DFT results

lanthanum disilicide in I4$_{1}$/amd, 0.2 atomic percent excess lanthanum by r²SCAN + dilute-defect thermodynamics (remark: this method missed its lab check on diffusion in compounds; a lower path may exist) => Q$_{eff}$ (La vacancy, ∥ c, 300 °C), formation plus migration 5.59 eV, effective diffusion activation energy parallel to c at 300 °C, divacancy mechanism, including formation and migration terms 4.11 eV, apparent activation energy for diffusion parallel to c by the La interstitial mechanism at 300 °C, formation and migration energies combined 6.90 eV, apparent activation energy for diffusion parallel to c by the Si interstitial mechanism at 300 °C, formation and migration energies combined 4.05 eV